Computed values

* near-interface C dangling bond backed by three Si, SiO₂ on the polar faces of 4H-SiC, model 3, 0.7 Å into the 4H-SiC from interface 2, the C face, (000-1), of 4H-SiC against SiO2, total charge 0, reaction: C• + H2 → C-H + H: HSE06 (remark: one path at one site in one model; this method missed its lab check) relative energy of the initial state (zero: separated neutral dangling bond and H₂ gas molecule) 0.15 eV, ΔETS vs. DB⁰ + H₂(g) 0.44 eV, formation energy of the final state from the neutral dangling bond and gas-phase H₂ 0.20 eV, total-energy change from separated reactants to separated products 0.05 eV